Simulation summary

| Formula | Functional | Remark | Result |
|---|---|---|---|
| adsorbed Mn monomer on Cu(100) stretched biaxially by 3% | transition-state theory on r2SCAN+rVV10 | not checked against measurements | site-to-site jump frequency per path along the easiest direction at 25 °C 35000 s⁻¹; site-to-site jump frequency per path along the easiest direction at 100 °C 1.4e+06 s⁻¹; site-to-site jump frequency per path along the easiest direction at 250 °C 9.8e+07 s⁻¹; site-to-site jump frequency per path along the easiest direction at 400 °C 1e+09 s⁻¹ |
| isolated Ag(ads) on biaxially strained Rh(111) (ε = −1.5%, compressive) | transition-state theory on PBEsol | not checked against measurements; only a scale, as the barrier is under 3 kT | site-to-site jump frequency per path along the easiest direction at 100 °C 9.1e+10 s⁻¹; site-to-site jump frequency per path along the easiest direction at 250 °C 1.9e+11 s⁻¹; site-to-site jump frequency per path along the easiest direction at 400 °C 3e+11 s⁻¹ |
| iron adatom on ruthenium (0001) | transition-state theory on r2SCAN+rVV10 | this method missed its lab check on barriers | site-to-site jump frequency per path along the easiest direction at 25 °C 1.8e+08 s⁻¹; site-to-site jump frequency per path along the easiest direction at 100 °C 1.3e+09 s⁻¹; site-to-site jump frequency per path along the easiest direction at 250 °C 1.1e+10 s⁻¹; site-to-site jump frequency per path along the easiest direction at 400 °C 3.9e+10 s⁻¹ |